{"compound": "ZrAu2Ga", "space_group": "#225", "system": "Cu-on-Au substitution, 1 of 16 replaced", "method": "DFT (PBEsol)", "electronic DOS in a window of about ±0.4 eV centered on the Fermi energy [states/eV per atom]": 0.360}
{"compound": "Hf3S4Te2", "space_group": "P3m1", "system": "neutral Hf vacancy (site 1 of 3), 36-atom cell", "method": "r2SCAN meta-GGA", "remark": "doubtful: the cell, or its vacuum, may be too small for this result", "electronic DOS in a window of about ±0.4 eV centered on the Fermi energy [states/eV per atom]": 0.154}
{"compound": "CrTa2NbC4", "space_group": "R3m", "system": "Mn substituting for Nb, 1 in 4", "method": "DFT (PBEsol)", "remark": "doubtful: this method may have relaxed the cell to another structure than the given one", "electronic DOS in a window of about ±0.4 eV centered on the Fermi energy [states/eV per atom]": 0.451, "spin polarisation of the electronic states near the Fermi level [%]": 22.92, "total spin magnetic moment of the cell [μB]": 3.611, "largest single-site spin moment (m_max) [μB]": 1.057}
{"compound": "Hf5GaSb3", "space_group": "#193", "method": "MS0", "electronic DOS in a window of about ±0.4 eV centered on the Fermi energy [states/eV per atom]": 0.402}
{"compound": "L12 NbRh3", "system": "Na-on-Nb substitution, doped with 12.5% sodium", "method": "MS-B86bl", "electronic DOS in a window of about ±0.4 eV centered on the Fermi energy [states/eV per atom]": 0.637}
{"compound": "W2B", "space_group": "#140", "system": "O-on-B substitution, doped with 12.5% oxygen", "method": "r2SCAN meta-GGA", "electronic DOS in a window of about ±0.4 eV centered on the Fermi energy [states/eV per atom]": 0.579}
{"compound": "Y2IrAuC", "space_group": "#123", "system": "Ni-on-Au substitution, doped with 25% nickel", "method": "optB86b-vdW", "electronic DOS in a window of about ±0.4 eV centered on the Fermi energy [states/eV per atom]": 0.413}
{"compound": "MnFeCo3PtNi2", "space_group": "#10", "method": "EV93", "electronic DOS in a window of about ±0.4 eV centered on the Fermi energy [states/eV per atom]": 0.950, "spin polarisation of the electronic states near the Fermi level [%]": -47.19, "largest single-site spin moment (m_max) [μB]": 3.401}
{"compound": "CdIrRhAl", "space_group": "#216", "method": "LAK", "remark": "doubtful", "electronic DOS in a window of about ±0.4 eV centered on the Fermi energy [states/eV per atom]": 0.317}
{"compound": "HfCuZn", "space_group": "#157", "method": "BEEF-vdW", "electronic DOS in a window of about ±0.4 eV centered on the Fermi energy [states/eV per atom]": 0.658}
{"compound": "Ca6IrAg5", "space_group": "C2/m", "method": "mBEEF", "electronic DOS in a window of about ±0.4 eV centered on the Fermi energy [states/eV per atom]": 0.548}
{"compound": "Ti7NbN8", "space_group": "#166", "system": "H-on-N substitution (site 2 of 4), doped with 4.17% hydrogen", "method": "HSE06 hybrid DFT", "remark": "doubtful: the cells may differ in a second way, such as a distortion that only some of them made, so their differences needn't come from the stated change", "electronic DOS in a window of about ±0.4 eV centered on the Fermi energy [states/eV per atom]": 0.285}